{"compound": "trigonal Sb3TeI7", "space_group": "#156", "method": "r²SCAN+rVV10", "Sb 5s orbital occupancy per atom": 2.0, "band center ε_5s − E_VBM of occupied Sb states [eV]": -8.26, "Sb 5p orbital occupancy per atom": 2.5, "Te 5s orbital occupancy per atom": 1.9, "band center ε_5s − E_VBM of occupied Te states [eV]": -10.46, "Te 5p orbital occupancy per atom": 4.2}
{"compound": "Ba2CaTeO6", "space_group": "Fm-3m", "method": "r2SCAN meta-GGA", "O 2p orbital occupancy per atom": 5.2, "band center ε_2p − E_VBM of occupied O states [eV]": -1.79}
{"compound": "triclinic lead(II) hexanoate (C12H22O4Pb)", "space_group": "#2", "method": "r²SCAN+rVV10", "Pb 6s orbital occupancy per atom": 1.9, "band center ε_6s − E_VBM of occupied Pb states [eV]": -4.96, "Pb 6p orbital occupancy per atom": 0.9, "band center ε_6p − E_VBM of occupied Pb states [eV]": -3.18, "H 1s orbital occupancy per atom": 0.7, "band center ε_1s − E_VBM of occupied H states [eV]": -4.41}
{"compound": "orthorhombic TlBaBr3", "space_group": "#63", "method": "r²SCAN+rVV10", "Tl 6s orbital occupancy per atom": 2.0, "band center ε_6s − E_VBM of occupied Tl states [eV]": -3.14, "Tl 6p orbital occupancy per atom": 0.8, "Ba 5p orbital occupancy per atom": 6.0, "band center ε_5p − E_VBM of occupied Ba states [eV]": -11.21, "Br 4p orbital occupancy per atom": 5.6}